{"compound": "amorphous HfO2 with 6.7 F per nm²", "system": "C atom (bonded to H, 2 C and Ru, and to Hf of the surface) of intact adsorbed Ru(EtCp)2, coverage 0.84 per nm²", "method": "HSE06 ΔSCF on r2SCAN+rVV10 geometries", "remark": "its lab check passed, but had no case like this; one small patch, and a learned potential made the glass; the surface is metastable, as it has a lower form", "C 1s binding energy (referenced to the vacuum level of the adsorbate-free surface, calibrated to one measured line) [eV]": 290.24}